Simulation summary

| compound | case | theory | remark | binding energy per atom against free atoms (positive if bound) [eV] |
|---|---|---|---|---|
| Ta_2 on bare Si(100)-p(2×2) featuring buckled surface dimers, no passivation | most stable structure located, not reacted with the substrate | HSE06+D3(BJ)//r2SCAN+rVV10 | the same calculation in r2SCAN+rVV10 missed its lab check; may include a change of the surface itself; rests on an intact structure that is metastable against reacting with the surface | 6.48 |